1. zirconium titanium thallium carbide ZrTiTlC (No. 164): r2SCAN net spin moment 0.00 μB per atom
2. alpha-ThSi2: PBEsol with the coupling to phonons Sommerfeld coefficient 8.42 mJ/(mol K²)
3. Gd2SnO2Br4 (P-3m1): r2SCAN maximum local moment m_max 6.85 μB, magnetization 0.00 T, magnetic energy difference ΔE = E_other − EFM (lowest-energy other order) -4 meV per magnetic atom
4. K3TeO4F (P-43m): HSE06 theoretical direct band gap 5.08 eV
5. Ba2 H2 Li2 Si1 (No. 164): HSE06+D3 formation energy from the elements -0.49 eV atom⁻¹
6. lithium uranium fluoride Li2UF6 (No. 157): HSE06 formation energy from the elements -3.59 eV atom⁻¹
7. S4 Sb2 Sr1 (No. 166): r²SCAN+rVV10 (remark: or more) heaviest principal electron mass 50 m_0
8. alpha-LiGaO2 (R-3m): evGW0 theoretical E_gap 7.16 eV; vs observed: LiGaO2 (Pna21): band gap 5.2 eV